PBEsol on HSE06 geometries gives mercury at the tin position (Hg_{Sn}) in rutile SnO2 (charge -1, spin 1/2, about C2h symmetry, nucleus: Sn with 6 O at 2.03 to 2.08 Å, 3.74 Å from the atom with the most spin, mean of 4 alike) (remark: rough, as it's sensitive to the k-mesh; the isotropic part lacks core polarization) an a_iso(¹¹⁹Sn) of -30.7 MHz and an anisotropic part (A∥ − a)/2 of the ¹¹⁹Sn hyperfine interaction of -5.10 MHz. r2SCAN predicts that substitutional palladium on an ruthenium site in a-Ru37Ta37N26 (averaged over the different sites) (remark: a learned potential made the glass) has a Bader charge of Pd of -0.65 e, a Bader atomic volume of Pd of 17.0 Å3, a magnetic moment per Pd atom of 0 μB and a shortest interatomic distance from Pd of 2.53 Å. r²SCAN on r²SCAN+rVV10 geometries predicts that an O atom (in C11H19O2; bonded to C, and to 2 Mo of the surface; one of 2 alike) of reacted 2,2,6,6-tetramethyl-3,5-heptanedione (enol) (split into C11H19O2 (on Mo) and H (on O)) on p(2×1)-O/Mo(110) (0.5 ML, threefold hollow) (adsorbed at a surface density of 0.55 × 10¹⁴ per cm²) (remark: other products may be lower) has a Bader charge on O in the ground state of -1.22 e, a Bader atomic charge q(O) in the core-hole final state, hole charge counted of -0.78 e and an adsorbate's uptake of Bader electrons in response to core ionisation (overstates the charge transfer) of 0.69. RPBE on r²SCAN geometries gives substitutional niobium on an titanium site in a-Ti38B25N37 (averaged over the different sites) (remark: not checked against measurements; a learned potential made the glass; the electronic state varies in some hops; sites were chosen for an easy hop of the host's atom) a ΔE‡ for the hop into a neighboring Ti vacancy of 1.56 eV and a ΔQ relative to Ti self-diffusion (ΔE_m − E_b, vacancy mechanism, E_b > 0 for attraction) of 0.42 eV. optB88-vdW//rev-vdW-DF2 gives the reaction HCl* → Cl* + H* on Rh(211) precovered with 5.6 Cl per nm² (1.07 nm² cell) (remark: the same calculation in rev-vdW-DF2 missed its lab check on clean surfaces' barriers; any barrier to entering the layer is left out) a transition-state energy referenced to the vapour-phase reactant of -0.41 eV. RPBE//rev-vdW-DF2 predicts that the reaction CH2CHO* → CH2CO* + H* on Pt(111) has an E_a from the adsorbed reactant of 0.30 eV. r²SCAN+rVV10 gives a C atom (in CH4Al; bonded to 3 H and Al) of reacted AlHMe2 (split into CH4AlCl (with Cl from the slab, on Cl) and CH3 (on Si)) on Si(100)-(2×1), with one Cl on each dimer atom (coverage 0.85 per nm²) (remark: other products may be lower) a carbon–hydrogen bond length of 1.09 Å, a carbon–aluminum bond length of 1.94 Å and a height above the topmost non-hydrogen atom of the adsorbate-free surface of 2.5 Å. DD-PBE0 predicts that H at an interstitial site in amorphous Ga-Zn oxide (Ga:Zn = 2:1 at. ratio) (remark: a learned potential made the glass; the activation energy is too high, to judge by measurements) has a standard deviation across samples of the long-range diffusion barrier starting from the lowest-energy site, charge +1 of 0.15 eV. rev-vdW-DF2 gives Al(CH3)2Cl adsorbed on Al/Sc-terminated Al3Sc(111) precovered with 10.3 Sc per nm² (1.16 nm² cell) (remark: the surface itself rearranges; the program warned about an electronic state; an adsorbed state may be short-lived; it may split as it lands) a shortest Al–Sc bond length between adsorbate and surface of 2.72 Å, a shortest C–Sc bond length between adsorbate and surface of 2.32 Å, a shortest Cl–Sc bond length between adsorbate and surface of 2.47 Å, an Al-C bond length of the adsorbed species of 2.13 Å and an Al-Cl bond length of the adsorbed species of 2.47 Å. r²SCAN+rVV10 predicts that the etch step CF4(g) → CF (on 3 Nb) + 3 F (each on 3 Nb) (CF4 breaking its C-F bond) on Nb(110) at zero adsorbate coverage (cell area 1.23 nm²) (remark: not checked against measurements) has an adsorption energy of the unreacted molecule (negative = exothermic) of -0.18 eV and an energy of reaction, separated reactants to product of -7.55 eV. HSE06 gives a defect pair of zirconium at the aluminum position and zirconium at the aluminum position (Zr_{Al}–Zr_{Al}) in wurtzite AlN (P63mc) (charge -1, spin 1/2, about Cs symmetry, nucleus: Zr with 5 N at 2.11 to 2.62 Å, part of the defect and with the most spin) (remark: not checked against measurements) a ⁹¹Zr nuclear quadrupole coupling constant (NQCC) of 30.6 MHz and an asymmetry of the EFG tensor of 0.81. HSE06 predicts that the oxygen vacancy with added chlorine near the interface between Si4O5N2 and (001) silicon (0.3 Å into the a-Si4O5N2 from interface 1) (remark: one site in one model; not checked against measurements) has a chlorine binding energy referenced to the free atom for a Fermi level at the silicon valence band edge (positive when bound) of 2.39 eV. ωB97M-V//r²SCAN+rVV10 gives the ligand transfer Cl* + Al(CH3)3 → CH3* + AlCl(CH3)2, which hands CH3 to a top Ga atom (originally bonded to 3 N and 2 Cl) on GaN(0001) with Cl:Ga(top) = 3:4 (cell area 1.05 nm²) (remark: r2SCAN+rVV10 missed its lab check on barriers; the polar slab has an unscreened field; the saddle may be that of another motion) an energy barrier from the start of the reaction path of 0.77 eV, an apparent activation barrier relative to the separated reactants of 0.26 eV, a reverse barrier from the adsorbed products of 1.43 eV and a max_(i<j) (E_j − E_i) along the reaction path, including desorption of 0.77 eV. LAK on r²SCAN geometries predicts that an H atom (of a hydroxyl; nearest O at 0.979 and 1.76 Å; its O has Zn at 1.98 Å (which has 4 O), Zn at 2.15 Å (4 O), In at 2.16 Å (5 O)) at interstitial H (charge -1; as a hydroxyl; nearest metals Zn at 2.3 Å, Zn at 2.4 Å, Zn at 2.5 Å, In at 2.9 Å and Zn at 2.9 Å) in a-In–Ga–Zn–O with cation ratio In:Ga:Zn = 5:1:6 (remark: such values missed their lab check, which had only other elements; a learned potential made the glass; it may ionize in a larger cell; metals trap two of the electrons, and in HSE06 such forms are almost never as stable as charge +1; includes a lasting rearrangement of the glass) has an electric quadrupole coupling constant C_Q of the ²H nucleus of 0.250 MHz and an asymmetry η_Q of the quadrupole coupling tensor of 0.03. HSE06 predicts that near-interfacial nitrogen vacancy in the Al2O3/Al0.25Ga0.75N(0001) system (depth 6.1 Å in Al0.25Ga0.75N, interface 2 = N-polar (000-1) Al0.25Ga0.75N meeting Al2O3, 4 Ga nearest neighbours) (remark: one site in one model; this method missed its lab check) has a Fermi contact coupling of 69Ga at the atom carrying the most spin, charge state 0 of 888.6 MHz. r²SCAN ΔSCF gives a Ga atom (neighbours O at 1.86, 1.87 and 1.90 Å; H at 1.55 Å; nearest metal Zn at 2.96 Å; 1.55 Å from the defect) at an O vacancy holding one H (charge +1; as H on metal; the missing O was bonded to 1 In and 3 Ga; nearest metals Ga at 1.9 Å, Ga at 2.1 Å, Ga at 2.5 Å, In at 2.5 Å and Ga at 3.2 Å) in a-In–Ga–Zn–O with cation ratio In:Ga:Zn = 1:4:1 (remark: not checked against measurements; a learned potential made the glass; without the cell's charged background, about 0.2 eV higher per unit of positive charge) a core-electron binding energy shift ΔCEBE of Ga 2p from the Ga mean in the defect-free film of 0.35 eV.